Calculated properties

HfSHBr (R3m)
functional: DFT-LDA
calculated E$_{g}$: 2.05 eV

Ga$_{3}$PAs$_{2}$ (C222$_{1}$, No. 20)
functional: DFT (PBEsol)
calculated E$_{g}$: 0.87 eV